According to DFT (r2SCAN), a neutral native fluorine interstitial (F_i) in Cs3IrF6 (space group C2/m) (supercell size: 30 atoms, reference: pure elements) has a formation energy of -2.30 eV. According to DFT (r2SCAN), W substituting for Ti in Ti2AlC MAX phase (space group P63/mmc) (1 in 16) has a substitution energy of 0.81 eV. At the DFT (LDA) level, a MgHg4SeTe4(100) slab (space group Imm2) (9.1 Å thick layer) shows an ionization energy of 5.24 eV. At the DFT (r2SCAN) level, LaMn2B2 (space group Fmmm) shows a density of states within about 0.4 eV of the Fermi level of 0.497 states/eV per atom, a spin polarisation near the Fermi level of -29.05 % and a largest spin moment on one atom of 2.193 μB. At the HISS level, a niobium dopant on a tantalum site (Nb_Ta) (site 4 of 4) in a sheet of Ta4WSe10 (1 of 8 replaced) shows a density of states within about 0.4 eV of the Fermi level of 0.226 states/eV per atom. According to hybrid DFT (HSE06), Ti3FeAl3Si2 (space group P31m) has a density of states within about 0.4 eV of the Fermi level of 0.487 states/eV per atom. According to SCAN, a neutral gallium-on-phosphorus antisite (Ga_P) (site 2 of 2) in GaAl5P3Sb3 (space group Pmm2) (supercell size: 24 atoms, reference: pure elements) (remark: doubtful: it includes the strain energy of another functional's geometry) has a formation energy of 3.04 eV. At the r²SCAN+SOC level, a Nb2Si(101) slab (space group I4/mcm) (3.9 Å thick layer) (remark: doubtful: it includes the strain energy of another functional's geometry) shows a surface energy of 2.34 J/m2. At the r²SCAN+rVV10 level, a palladium dopant on a ruthenium site (Pd_Ru) in Nb2RuCo3 (space group P63/mmc) (1 of 6 replaced) shows a density of states within about 0.4 eV of the Fermi level of 1.096 states/eV per atom, a spin polarisation near the Fermi level of -9.55 %, a net spin moment of the cell of 28.94 μB and a largest spin moment on one atom of 1.766 μB. At the evGW0@r²SCAN level, a GaAlPAs(11-20) slab (space group P3m1) (5.9 Å thick layer) shows a theoretical smallest direct gap of 2.789 eV. According to hybrid DFT (HSE06), an iridium dopant on a tin site (Ir_Sn) in A15 Mo3Sn (1 of 8 replaced) has a density of states within about 0.4 eV of the Fermi level of 0.480 states/eV per atom. According to hybrid DFT (HSE06), the (100) surface of Ag2SiS3 (space group Cmc21) (5.7 Å film) has a theoretical smallest direct gap of 3.306 eV.